- half-Heusler YNiBi, (110) slab, thickness t = 9.0 Å: DFT (r2SCAN) electron affinity 3.44 eV
- InGa2AlAs4 in P3m1, Sn substituting for Ga (site 1 of 2), 12.5% Sn: DFT (PBEsol) lattice constant a 4.114 Å, lattice constant c 13.47 Å, mean distance from the doped site to its 4 nearest neighbours 2.648 Å, change in volume per atom 1.865 %
- TiNbW2Al12 in Fmmm, no. 69, mercury atom occupying an aluminum lattice site (Hg_Al) (next to 8 Al, 1 Nb, 1 Ti and 2 W), on 1 of 24 sublattice sites: DFT (PBE) (remark: doubtful: the average over energy may be far from the value at the Fermi level itself, and can even change the other way) density of states within about 0.4 eV of the Fermi level 0.304 states/eV per atom
- SnBiSbTe4 in R3m, sheet, 1 layer: r²SCAN+rVV10 (remark: doubtful: it includes the strain energy of another functional's geometry) formation energy -0.18 eV/atom
- YScAl2N4 in P2/m, no. 10, zinc atom occupying an aluminum lattice site (Zn_Al) (site 1 of 2), on 1 of 8 sublattice sites: hybrid DFT (HSE06) (remark: doubtful) net spin moment of the cell 0.500 μB, largest spin moment on one atom 0.069 μB
- GeAsSe in Pnna, no. 52: PBE+D3(BJ) (remark: doubtful) hole mass (harmonic mean over directions) 0.670 m_e
- ordered Sn0.5Ge0.5Se2 in P2/m, no. 10, two-dimensional crystal, 2 monolayers: revPBE+D3(BJ) ionization energy 5.76 eV
- zinc-blende GaAs, neutral gallium-site vacancy (V_Ga), supercell of 54 atoms: DFT (PBE) calculated gap between filled and empty levels 0.000 eV